Simulation summary

- CoNiRu2Si4Sr4 (Aem2): optPBE-vdW D(E) averaged from about 0.4 eV below to about 0.4 eV above EF 0.653 states/eV per atom
- Sr6ZnAl (Cmmm): EV93 D(E) averaged from about 0.4 eV below to about 0.4 eV above EF 0.973 states/eV per atom
- BaCuMnSe3 (P2_1/m): SOGGA D(E) averaged from about 0.4 eV below to about 0.4 eV above EF 0.395 states/eV per atom, spin polarisation in the vicinity of the Fermi level 78.07 %, maximum spin magnetic moment on a single atom 3.684 Bohr magnetons
- Pt3S3Se7Ti2 (P3m1), sheared by +1.8% between the [11-20] and [1-100] axes: rev-vdW-DF2 D(E) averaged from about 0.4 eV below to about 0.4 eV above EF 0.321 states/eV per atom, energy difference ΔE with respect to the unstrained lattice 1.021 meV/atom, shear stress 0.874 GPa
- FeCoPd4Ni5 (Cm), -3% biaxial strain in the (001) plane: r²SCAN D(E) averaged from about 0.4 eV below to about 0.4 eV above EF 0.824 states/eV per atom, spin polarisation in the vicinity of the Fermi level -66.05 %, maximum spin magnetic moment on a single atom 3.233 Bohr magnetons, energy difference ΔE with respect to the unstrained lattice 19.81 meV/atom, mean biaxial stress (tension positive) -8.565 GPa
- ordered HfSe1.75Te0.25 (P3m1), in the unit cell of Pt4Se7Te: r2SCAN+SOC D(E) averaged from about 0.4 eV below to about 0.4 eV above EF 0.177 states/eV per atom
- MnPt6Sc4Ti (P-3m1), in the unit cell of Sc4TiMnNi6: GGA-PBEsol D(E) averaged from about 0.4 eV below to about 0.4 eV above EF 0.707 states/eV per atom, spin polarisation in the vicinity of the Fermi level -1.43 %, maximum spin magnetic moment on a single atom 2.260 Bohr magnetons
- TaW2 (P63/mmc): r²SCAN D(E) averaged from about 0.4 eV below to about 0.4 eV above EF 0.749 states/eV per atom
- As2BaMn2O (P4/mmm), 120-degree spiral spin configuration: AM05 D(E) averaged from about 0.4 eV below to about 0.4 eV above EF 0.617 states/eV per atom, maximum spin magnetic moment on a single atom 2.715 Bohr magnetons, energy difference ΔE with respect to the FM-initialised solution 23.99 meV per Mn atom
- ordered Cs0.5Rb0.5CdSb0.5P0.5 (P-3m1), in the unit cell of CsRbZn2SbP: SOGGA D(E) averaged from about 0.4 eV below to about 0.4 eV above EF 0.176 states/eV per atom
- ordered Ta0.5Nb0.5Al3 (Cmmm): r²SCAN D(E) averaged from about 0.4 eV below to about 0.4 eV above EF 0.150 states/eV per atom, energy per atom referenced to the P4/mmm atomic arrangement -0.215 meV/atom
- copper indium diselenide (R-3m): GAM D(E) averaged from about 0.4 eV below to about 0.4 eV above EF 0.411 states/eV per atom
- ordered Co2Si0.5Ge0.5 (Pmc2_1): HSEsol (remark: doubtful: the cell isn't fully relaxed) D(E) averaged from about 0.4 eV below to about 0.4 eV above EF 0.190 states/eV per atom, spin polarisation in the vicinity of the Fermi level 6.50 %, maximum spin magnetic moment on a single atom 1.861 Bohr magnetons
- MoSeTe3V (P3m1): optB86b-vdW D(E) averaged from about 0.4 eV below to about 0.4 eV above EF 0.467 states/eV per atom, spin polarisation in the vicinity of the Fermi level -13.90 %, maximum spin magnetic moment on a single atom 0.922 Bohr magnetons
- cadmium tin arsenide (Ama2): WC D(E) averaged from about 0.4 eV below to about 0.4 eV above EF 0.136 states/eV per atom
- PdSb2U (P4/nmm): HSE06 D(E) averaged from about 0.4 eV below to about 0.4 eV above EF 0.490 states/eV per atom, maximum spin magnetic moment on a single atom 2.507 Bohr magnetons